{"compound": "ramanite-(Rb) (RbB5O6(OH)4·2H2O)", "method": "r2SCAN+rVV10", "average Bader volume per Rb atom [Å³]": 26.5, "average Bader volume per H atom [Å³]": 1.8, "average Bader volume per B atom [Å³]": 1.5, "average Bader volume per O atom [Å³]": 18.2}
{"compound": "Ca5Pd4Au", "space_group": "P4/mmm", "method": "r²SCAN", "modulus of rigidity (G) [GPa]": 25.8, "Young's modulus [GPa]": 67.7, "transverse contraction ratio": 0.31, "crystallographic density D_x [g/cc]": 6.24, "hydrostatic bulk modulus [GPa]": 60.0, "universal elastic anisotropy index": 0.02}